Compound	Symmetry	Case	Theory	Remark	Result	measured
Mo2 Nb2 Rh1 Ta1	I4mm	at 4 GPa	PBEsol	-	wavenumber of the lowest-lying optical phonon at the Brillouin zone centre (negative if imaginary) 75.47 cm⁻¹	-
Al3 Rh2 W1	P4/mmm	-	r²SCAN	-	ΔEf -0.7 eV/atom	-
P2 Sb2 Sc1 Ti3	P3m1	-	PET-OMat-S (machine-learned potential)	-	elastic stiffness constant C44 93.46 GPa; Poisson's ratio νH in the Hill approximation 0.258; vL (polycrystal) 5.818 km s⁻¹; transverse elastic wave velocity in the polycrystal 3.324 km s⁻¹; Debye temperature derived from elastic moduli 412.7 K	-
Ag1 Na1 Te1	P6_3/mmc	-	PBEsol	-	density ρ 5.591 g cm⁻³; average nearest-neighbor distance 2.941 Å; unit-cell parameter a 4.718 Å; lattice parameter c 7.962 Å; mean distance d_avg of the 12 nearest atoms from the Na site 3.374 Å	-
Zr5Cd	Cmmm	-	HSE06	-	computed electronic band gap 0.0 eV	-
BiNbO4	Cm	-	PBEsol	-	Debye temperature derived from elastic moduli 287.6 K	-
As4 Ba1 Na4 Sr3	P-43m	-	r²SCAN	-	ε(0) 10	-
C5 Nb1 Si3 Ta1	P3m1	at 3 GPa	HSE06	-	computed electronic band gap 0.0 eV	-
Ga1 K1 S1 Se1	R3m	on the lattice of TlGaSSe	HISS	-	computed electronic band gap 0.0 eV	-
Hf1 O1 Zr2	Cmmm	on the lattice of HfTi2O	SOGGA	-	computed electronic band gap 0.0 eV	-
Hg2 Mg1 Te5 Zn2	Imm2	-	LDA	-	conduction-band effective mass 0.05 m₀	-
In2 S3	C2/m	-	r²SCAN0	-	computed electronic band gap 2.7 eV	In2 S3 (β, I41/amd): band gap 2.0 eV
TiPtCoAl	F-43m	-	PBEsol	not the ground state	wavenumber of the lowest-lying optical phonon at the Brillouin zone centre (negative if imaginary) 135.3 cm⁻¹	-
Cu3 Ti2	C2/m	on the lattice of Ti2Pd3	PBEsol	doubtful	total EPC strength λ 0.823; electron mean free path (EMFP) at room temperature 1.261 nm	-
In2 Ti1 Zn1	P4/mmm	on the lattice of ScZnIn2	HSE06	doubtful: differences from other cells or methods may come from unequal k-meshes, smearings or other settings; without LO-TO splitting	ω_max(Γ) 190 cm⁻¹	-
Cu1 Pd2 Ti1	I4/mmm	-	PBEsol	-	ΔEf -0.5 eV/atom	-